Bi-substituted Si₃Ge (P-4m2, 1.04% of Si atoms replaced, dopant density 3.8×10²⁰ cm⁻³) (ordered alloy host, neutral dopants in a periodic supercell, site with 2 Si and 2 Ge neighbors, lattice fixed at undoped r2SCAN values, C2v site, without spin-orbit coupling) was studied in LAK on r2SCAN geometries (remark: not checked against measurements; another form is close in energy, and other methods may prefer it), where its dopant scattering potential for electrons (rms matrix element times cell volume, between states 0.57 Å⁻¹ apart and 0.21 eV from the band edge) equals 54 eV Å³.
InGaZnO4 (R3m) with S on 2.78% of the O sites (1.4×10²¹ cm⁻³) (crystal with Ga and Zn in separate layers, periodic array of neutral dopants, site beside 1 Ga and 3 Zn, at the undoped r2SCAN lattice, site symmetry m, no spin-orbit coupling) was studied in TASK on r2SCAN geometries (remark: not checked against measurements; another form is close in energy, and other methods may prefer it), where its dopant scattering potential for electrons (rms matrix element times cell volume, between states 0.73 Å⁻¹ apart and 1.51 eV from the band edge) equals 22 eV Å³.
Within TASK on r2SCAN geometries, Ga-site-doped GaSb (F-43m) with 5.5×10²⁰ Tl atoms per cm³ (3.12% of that sublattice) (ordered doping with neutral centers, lattice parameters constrained to undoped r2SCAN+rVV10 values, excluding spin-orbit coupling) (remark: not checked against measurements) is found to have a dopant scattering potential for electrons (rms matrix element times cell volume, between states 0.89 Å⁻¹ apart and 0.14 eV from the band edge) of 7 eV Å³.
Within TASK on r2SCAN geometries, Se-substituted GaAlAs₂ (P-4m2, 3.12% of As atoms replaced, dopant density 6.8×10²⁰ cm⁻³) (ordered alloy, periodically repeated neutral dopants, lattice constants fixed at the undoped r2SCAN values, no SOC) (remark: not checked against measurements) is found to have a dopant scattering potential for electrons (rms matrix element times cell volume, between states 1.11 Å⁻¹ apart and 0.00 eV from the band edge) of 63 eV Å³.
Within r²SCAN, Si (Fd-3m) with O on 1.56% of the Si sites (7.7×10²⁰ cm⁻³) (periodic array of neutral dopants, at the undoped r2SCAN lattice, site symmetry mm2, no spin-orbit coupling) (remark: not checked against measurements) is found to have a dopant scattering potential for electrons (rms matrix element times cell volume, between states 0.58 Å⁻¹ apart and 0.04 eV from the band edge) of 24 eV Å³.